Calculated properties

aqueous [AgBr(H2O)3] complex, singlet tetrahedral complex; B3LYP-D4/C-PCM with 12 explicit outer waters; mean bond length from Ag to Br: 2.586 Å; mean bond length from Ag to water: 2.500 Å; number of hydrogen bonds donated to the outer waters: 5; number of hydrogen bonds accepted from the outer waters: 5